First-principles data

α-cristobalite SiO2(101) surface with 4.9 single silanols/nm², etch step (*O)SnF3 + H2O(g) → *OH + SnF3(OH)(g) (H2O breaking the last Sn-O back bond; once the site has reacted with 2 HF; Sn in place of the reacting Si atom; the site also has a dative bond to *OH), 1.63 nm² surface cell by rev-vdW-DF2//r2SCAN+rVV10 (remark: not checked against measurements) → reactant adsorption energy (negative if bound) -0.98 eV, energy of reaction for the most favourable site examined, with reactants and products at infinite separation 0.90 eV